Simulation summary

* Y2Co17 (space group R-3m), Ir substituting for Co (14-fold site), 1 in 34: DFT (r2SCAN) lattice constant a 8.283 Å, lattice constant c 12.15 Å, mean distance from the doped site to its 14 nearest neighbours 2.662 Å, change in volume per atom 0.869 %
* tetragonal Zr4AuAg (space group No. 123), (110) slab, 6.9-Å-thick slab: hybrid DFT (HSE06) density of states within about 0.2 eV of the Fermi level 1.033 states/eV per atom
* rhombohedral Sr2Pd6BSi (space group No. 166): DFT (PBEsol) density of states within about 0.4 eV of the Fermi level 0.387 states/eV per atom
* InGa6As4Sb3 (space group P1), neutral As vacancy (site 1 of 4), 28-atom cell, from the pure elements: DFT-LDA (remark: doubtful: it includes the strain energy of another functional's geometry) formation energy 3.08 eV
* tetragonal HfIn2 (space group No. 141), (001) slab, 6.7-Å-thick slab: r²SCAN+SOC work function 4.05 eV
* rhombohedral CuHfNS (space group No. 166), sulfur-site iodine (I_S), 1 in every 8 substituted: DFT (r2SCAN) substitution energy 2.30 eV
* tetragonal YFe2Ge2 (space group No. 139), (100) slab, 7.9-Å-thick slab: CHGNet 0.3.0 (machine-learned potential) surface energy 1.01 J/m2
* rhombohedral CsNa2Bi (space group No. 166), neutral antisite bismuth on the sodium sublattice (Bi_Na), 32-atom cell, chemical potentials of the pure elements: DFT (PBEsol) formation energy 0.65 eV